Calculated properties

Formula, Space group, System, Theory, Remark, Result
tetragonal Rb2NaScBr6, No. 87, "neutral native bromine interstitial, 30-atom supercell, referenced to the pure elements", HSE06 hybrid DFT, doubtful: it includes the strain energy of another functional's geometry, E_f 1.39 eV
(10-10) rhombohedral V3Mo3Si2 surface, No. 155, slab thickness = 5.8 Å, DFT (PBEsol), -, work function 4.22 eV
MgCdS2, Pmc21, "(010) surface, 21.1 Å film", DFT-LDA, -, VBM depth below vacuum 6.57 eV
HfZrS2Te2, -, "antimony incorporated on the tellurium sublattice in a sheet, 25% Sb-doped", r2SCAN+rVV10, doubtful, work function 5.60 eV